1. AgCuHgGeSe4 in #82: DFT-HSE06 theoretical largest energy gap near the Fermi level 0.408 eV, theoretical energy of the lowest unoccupied state relative to the highest occupied state 0.408 eV
2. IrNi in I41/amd, (100) surface, 3.6 Å film: PBEsol+DMFT maximum long-time d-shell magnetic moment in the paramagnetic phase 0.364 μ_B, maximum instantaneous local moment of a d shell 1.054 μ_B, QP mass enhancement 1.695
3. Cs2PbZn2S4 in C2/m, (010) surface, 6.1 Å film: DFT-HSE06 nearest-neighbor distance averaged over all atoms 2.550 Å, film thickness (nucleus to nucleus) 6.734 Å, minimum distance between any two atoms 2.187 Å
4. Pd4NiAl5 in P4/mmm, (110) surface, 8.5 Å film: DFT-HSE06 theoretical electronic band gap 0.00 eV
5. MgMnBi2S4Cl2 in #12, neutral chlorine interstitial (Cl_i), 30-atom cell, μ_i = μ_i(pure element): PET-OMat-S (machine-learned potential) (remark: not the ground state) energy of formation 0.29 eV
6. MgCd2SSe2 in #8, substitutional bismuth on the selenium site (BiSe) (site 4 of 4), on 1 of 12 sublattice sites: DFT-r2SCAN cell parameter a 15.41 Å, lattice parameter b 4.297 Å, c 10.21 Å, average bond length at the dopant site (4 nearest neighbors) 2.822 Å, ΔV/V (per-atom volumes) 1.521 %
7. CdSnO3 in P21/m, (010) surface, 11.4 Å film: DFT (LDA) E_vac − E_CBM 5.39 eV
8. Ba2Pt in #166, (11-20) facet, film thickness 13.5 Å: DFT-r2SCAN nearest-neighbor distance averaged over all atoms 3.043 Å, film thickness (nucleus to nucleus) 11.32 Å, minimum distance between any two atoms 2.973 Å
9. Ni6InSb in #187, neutral indium on the nickel site (InNi) (site 2 of 2), cell size N_atoms = 24: DFT-HSE06 density of states within about 0.4 eV of the Fermi energy 0.408 states/eV per atom
10. Cs4RuO4 in #12, (010) facet, film thickness 9.9 Å: HISS theoretical electronic band gap 2.30 eV
11. AlB2-type BaGa2 in P6/mmm: vdW-DF-C09 density of states within about 0.4 eV of the Fermi energy 0.573 states/eV per atom
12. ScHfTi2Sb2 in #107: DFT-PBEsol density of states within about 0.2 eV of the Fermi energy 0.788 states/eV per atom, Voigt–Reuss–Hill shear modulus 53.89 GPa, VRH-averaged elastic modulus E 139.8 GPa, C11 150.6 GPa, C12 93.74 GPa, C13 88.14 GPa
13. HfTaSe2Te2 in P2/m, sheet, 1 layer: optB88-vdW (remark: doubtful: it includes the strain energy of another functional's geometry) formation enthalpy -0.75 eV per atom
14. Mg3Ir2ZnSi2 in P3m1: optB88-vdW density of states within about 0.4 eV of the Fermi energy 0.258 states/eV per atom
15. Ca3CoIn3Sn2 in P-62m, neutral In-on-Ca antisite, 27-atom cell: DFT-r2SCAN average displacement of first-nearest-neighbor atoms away from the defect site -0.094 Å, maximum host-atom displacement 0.457 Å
16. beta-MoSi2, substitutional lead on the silicon site (PbSi), on 1 of 18 sublattice sites: r2SCANh theoretical largest energy gap near the Fermi level 0.460 eV, theoretical energy of the lowest unoccupied state relative to the highest occupied state 0.460 eV